First-principles data

| crystal | space group | system | theory | result | observed |
|---|---|---|---|---|---|
| SnY2BaSe6 | #62 | - | DFT (r2SCAN) | volumetric mass density 5.13 g/cm3; decomposition energy (negative if stable) 70 meV/atom; E_coh per atom 4.55 eV/atom | - |
| VRu2GaSr2O10 | #1 | - | DFT (r2SCAN) | volumetric mass density 5.25 g/cm3; E_coh per atom 5.45 eV/atom | - |
| Ir2RuW | #123 | - | DFT (r2SCAN) | volume 14.3 A^3/atom | - |
| Ti3Pt5 | Ibam | - | DFT (r2SCAN) | total magnetic moment per atom 0.00 μB/atom | - |
| zinc-blende manganese(II) selenide | - | - | r²SCAN+rVV10 | formation energy -0.91 eV/atom | MnSe (Fm-3m): formation enthalpy = -172 kJ/mol |
| Cr4K4Te7Se | #160 | - | hybrid DFT (HSE06) | volumetric mass density 4.87 g/cm3 | - |
| RuSnSi2As5 | Pca21 | - | r²SCAN+rVV10 | formation energy -0.16 eV/atom | - |
| SnSr3OSe4 | #29 | - | DFT (r2SCAN) | volume 27.4 A^3/atom | - |
| GeSi2N4 | #11 | - | DFT (r2SCAN) | volume 11.0 A^3/atom | - |
| H3O2Fe2As4F25 | #12 | - | r²SCAN+U+rVV10 | volumetric mass density 3.16 g/cm3 | - |
| PdNi | #166 | - | PBEsol+Gutzwiller | ratio of the Gutzwiller effective mass to the band mass 1.50; Gutzwiller linear specific-heat coefficient γ per f.u. 14.7 mJ/(mol K²); RMS local magnetic moment along one axis on the most magnetic site (Gutzwiller approximation) 1.20 μB | - |
| InCu6P3 | #156 | - | r²SCAN+rVV10 | formation energy -0.10 eV/atom | - |
| SnPbBa | #186 | - | r²SCAN+rVV10 | bulk modulus K 34 GPa | - |
| CoNb2N3 | P63/mcm | - | DFT (r2SCAN) | formation energy -0.86 eV/atom | - |
| GaCr3C | #63 | - | DFT (r2SCAN) | maximum local magnetic moment 2.16 μB; magnetisation μ0M 0.00 T; magnitude of the spin polarization at the Fermi level 0.00 % | - |
| NiMg2P2 | #143 | - | PET-MAD, harmonic, on a structure that the potential relaxed and DFT didn't | lowest Γ-point optical phonon frequency from a machine-learned potential (negative if imaginary) 6 cm^-1; highest Γ-point phonon frequency without LO-TO splitting (machine-learning potential) 437 cm^-1; lowest phonon frequency at cell-doubling wavevectors from a machine-learning potential (negative if imaginary) -1 cm^-1; highest phonon wavenumber calculated with a machine-learning force field 437 cm^-1 | - |
| PtRh3Mn4 | #139 | - | r²SCAN+rVV10 | formation energy -0.50 eV/atom | - |
| AgNi3As3 | #11 | - | r²SCAN+rVV10 | volumetric mass density 8.27 g/cm3; decomposition energy (negative if stable) 37 meV/atom; E_coh per atom 4.10 eV/atom; electronic density of states at the Fermi level N(EF) 0.42 per eV per atom | - |
| CoAlB3O8H | #215 | - | hybrid DFT (HSE06) | calculated minimum direct band gap 4.69 eV | - |
| magnesium fluorosilicate | #148 | gap: HSE06, wavelength: 157, thickness: 500 | r²SCAN with independent particles and HSE06's gap, at long wavelengths | index of refraction n(λ → ∞) at the independent-particle level 1.36; static birefringence Δn (IPA) 0.001 | - |
| Bi3In4PdSb | #215 | - | r²SCAN+rVV10 | formation energy -0.01 eV/atom | - |
| NiLuO2 | #11 | - | r²SCANh | calculated minimum direct band gap 2.19 eV; volumetric mass density 7.74 g/cm3; decomposition energy (negative if stable) 202 meV/atom | - |
| TlRb2CsAt4 | #166 | - | hybrid DFT (HSE06) | calculated bandgap energy 3.25 eV | - |
| GaMn2Li | #225 | - | DFT (r2SCAN) | maximum local magnetic moment 3.96 μB; magnetisation μ0M 0.00 T; magnitude of the spin polarization at the Fermi level 0.00 %; lowest energy among non-FM spin configurations, referenced to FM -169 meV per magnetic atom | - |